DFT results

Formula  Symmetry  System  Functional  Remark  Result
SrAu2Ge2  #129  (110)-oriented surface, 8.9 Å thick layer  r2SCAN meta-GGA  -  DOS near E_F (about ±0.2 eV) 0.435 states/eV per atom
Co3Cu2Al2  #160  (11-20)-oriented surface, 3.9 Å thick layer  r2SCAN meta-GGA  -  DOS near E_F (about ±0.2 eV) 0.479 states/eV per atom; spin polarisation near the Fermi level -41.31 %; maximum spin magnetic moment on a single atom 2.098 μB
Y6Bi3TeSe2  #12  (010)-oriented surface, 12.8 Å thick layer  r2SCAN meta-GGA  -  DOS near E_F (about ±0.2 eV) 0.501 states/eV per atom
YGa6  #125  (101)-oriented surface, 4.6 Å thick layer  HISS  doubtful  DOS near E_F (about ±0.2 eV) 0.483 states/eV per atom
Mn2FePdNi2  #99  -  BEEF-vdW  -  DOS near E_F (about ±0.2 eV) 0.752 states/eV per atom; spin polarisation near the Fermi level -59.55 %; maximum spin magnetic moment on a single atom 3.713 μB
Pt2Ni5Ga2  #12  -  HSE12s  -  DOS near E_F (about ±0.2 eV) 0.562 states/eV per atom
Ge2Te3  #166  -  r2SCAN meta-GGA  -  DOS near E_F (about ±0.2 eV) 0.532 states/eV per atom
IrTe5  #12  (010)-oriented surface, 6.1 Å thick layer  r2SCAN meta-GGA  -  DOS near E_F (about ±0.2 eV) 0.542 states/eV per atom
Ti6N5  #12  (110)-oriented surface, 4.3 Å thick layer  HISS  -  DOS near E_F (about ±0.2 eV) 0.580 states/eV per atom
ScTiSi  #129  -  r2SCAN meta-GGA  -  DOS near E_F (about ±0.2 eV) 0.773 states/eV per atom
Ti3Ir2NiInAl2  #38  -  TASK  -  DOS near E_F (about ±0.2 eV) 0.179 states/eV per atom
LaY5Bi6  #12  (010)-oriented surface, 13.4 Å thick layer  r2SCAN meta-GGA  -  DOS near E_F (about ±0.2 eV) 0.226 states/eV per atom
B19 WIr  #51  (110)-oriented surface, 10.5 Å thick layer  HSE06 hybrid DFT  -  DOS near E_F (about ±0.2 eV) 0.576 states/eV per atom
Y3AsS2  #71  (100)-oriented surface, 5.9 Å thick layer  DFT (PBEsol)  -  DOS near E_F (about ±0.2 eV) 0.355 states/eV per atom
SrPd2Al  #59  (010)-oriented surface, 13.7 Å thick layer  vdW-DF  doubtful  DOS near E_F (about ±0.2 eV) 0.376 states/eV per atom
Ir3Rh  #139  (100)-oriented surface, 5.7 Å thick layer  BLYP  doubtful  DOS near E_F (about ±0.2 eV) 1.346 states/eV per atom
Sc4ZrAg5  P4/mmm  (101) surface, 9.9 Å film  SCAN+rVV10  -  DOS near E_F (about ±0.2 eV) 0.948 states/eV per atom
Hf3ZrBi2P2  P3m1  (11-20) surface, 7.6 Å film  HSEsol  -  DOS near E_F (about ±0.2 eV) 0.466 states/eV per atom
Cu3Si  Pm-3m  (111) surface, 8.3 Å film  HSE03  -  DOS near E_F (about ±0.2 eV) 0.308 states/eV per atom
CaCuIn2  #63  (010)-oriented surface, 5.3 Å thick layer  DFT-LDA  doubtful: the average over energy may be far from the value at the Fermi level itself, and can even change the other way  DOS near E_F (about ±0.2 eV) 0.600 states/eV per atom
CaLaInGa  #216  (110)-oriented surface, 10.7 Å thick layer  DFT (PBEsol)  doubtful  DOS near E_F (about ±0.2 eV) 0.712 states/eV per atom
PdNb2Te6  C2/m  sheet, 2 layers  r²SCAN+D3(BJ)  -  DOS near E_F (about ±0.2 eV) 0.273 states/eV per atom
CrRh3  #194  -  r²SCAN-L  -  DOS near E_F (about ±0.2 eV) 1.178 states/eV per atom; spin polarisation near the Fermi level 24.44 %; maximum spin magnetic moment on a single atom 2.311 μB
Pt2NiCu9  #164  (0001)-oriented surface, 6.3 Å thick layer  HSE06 hybrid DFT  -  DOS near E_F (about ±0.2 eV) 0.201 states/eV per atom
Ti2TaNbO8  #71  (001)-oriented surface, 10.1 Å thick layer  DFT (PBEsol)  -  DOS near E_F (about ±0.2 eV) 0.464 states/eV per atom; spin polarisation near the Fermi level 47.79 %; maximum spin magnetic moment on a single atom 0.375 μB
Ti8Ta  I4/mmm  (110) surface, 18.4 Å film  r2SCAN meta-GGA  -  DOS near E_F (about ±0.2 eV) 1.738 states/eV per atom
CaCrO3  Pnma  (001) surface, 10.5 Å film  r²SCAN+rVV10  not the ground state  DOS near E_F (about ±0.2 eV) 0.404 states/eV per atom; spin polarisation near the Fermi level 100 %; maximum spin magnetic moment on a single atom 1.991 μB
CaCo2Si2  -  film with its surfaces parallel to the (100) planes, thickness ~10 Å, Pd replacing the outermost Co atoms  HSE06 hybrid DFT  -  DOS near E_F (about ±0.2 eV) 0.349 states/eV per atom
CaCo2BP  I4mm  -  v2-sregTM  -  DOS near E_F (about ±0.2 eV) 0.349 states/eV per atom
WMo2Cr  #99  (110)-oriented surface, 8.7 Å thick layer  DFT-LDA  -  DOS near E_F (about ±0.2 eV) 0.947 states/eV per atom
hcp Sn  P63/mmc  (0001) surface, 16.0 Å film  LDA+SOC  -  DOS near E_F (about ±0.2 eV) 0.575 states/eV per atom
Ag3Ga2  -  film with its surfaces parallel to the (0001) planes, thickness ≈ 11 Å  TM  -  DOS near E_F (about ±0.2 eV) 0.276 states/eV per atom